DFT results

At the r2SCAN+SOC level, the (010) surface plane of CdHg₄ZnS₆ (Cm) (slab thickness = 12.2 Å) shows an electron affinity of 4.88 eV.

According to SCAN+rVV10, the (101) surface plane of tetragonal AgTaO₃ (slab thickness = 9.6 Å) has an electron affinity of 4.12 eV.